DFT results

With r2SCAN+D3(BJ), we obtain for ordered Cs$_{0.5}$Rb$_{0.5}$CaAs in P4mm (remark: doubtful: it includes the strain energy of another functional's geometry) an E$_{form}$ of -1.06 eV/atom.

Calculations on MgCd8 in I4/mmm with PET-OMAD-S (machine-learned potential) yield an E$_{form}$ of -0.03 eV/atom.

With MACE-MPA-0 (machine-learned potential), we obtain for FeV2S6 in C2/m (remark: doubtful: it includes the strain energy of another functional's geometry) an E$_{form}$ of -0.64 eV/atom.

With r2SCAN, we obtain for Al$_5$CuMn$_2$ in Amm2 (remark: doubtful: it includes the strain energy of another functional's geometry) an E$_{form}$ of -0.20 eV/atom.